[r2SCAN+rVV10] one Re atom on free-standing monolayer 1T-TiS2 with two S vacancies, one in each face and as close as they can be, at the transition state for passing through: distortion energy of the sheet = 2.79 eV
[r2SCAN+rVV10] one Re atom on free-standing monolayer 1T-SnS2 with one S vacancy in the upper face, at the transition state for passing through: distortion energy of the sheet = 1.78 eV
[r2SCAN+rVV10] one V atom on suspended single-layer 1H-WS2 with two adjacent S2 double vacancies, each an empty column, transition-state structure for through-plane migration across the sheet: distortion energy of the sheet = 3.66 eV
[r2SCAN+rVV10] one Zr atom on free-standing monolayer 1H-MoSe2 with two neighbouring empty Se columns, at the transition state for passing through: distortion energy of the sheet = 0.91 eV
[r2SCAN+rVV10] one Y atom on free-standing monolayer h-BN with a 21.8° tilt boundary of pentagons and heptagons, with N-N bonds, at the transition state for passing through (remark: the highest hop lies on one face, not in the crossing): distortion energy of the sheet = 1.21 eV